Simulation summary

Q: What does r²SCAN give for the 99Ru Mössbauer spectrum of RuFeTi₂ (Fm-3m)?
A: The isomeric shift of ruthenium referred to Ru metal is 0.17 mm/s and the electric quadrupole interaction parameter eQV_zz for ruthenium is 0.00 mm/s.

Task: estimate the r²SCAN result for the 99Ru Mössbauer spectrum of RuLaAs₂ (I4/mmm).
Answer: isomeric shift of ruthenium referred to Ru metal -0.52 mm/s, electric quadrupole interaction parameter eQV_zz for ruthenium 0.26 mm/s, principal EFG component V_zz at the Ru site 3.42 ×10²¹ V/m² and electric field gradient asymmetry η at the ruthenium nucleus 0.00